First-principles data

We ran DFT (r2SCAN) on a pair of substitutional aluminum (replacing ruthenium) and interstitial boron atoms in hexagonal ruthenium in P63/mmc, no. 194 (96-site cell, d_pair = 3.56 Å, 2 host neighbors in common, CN(B–Ru) = 6) and found that its shortest B-Ru distance is 2.00 Å.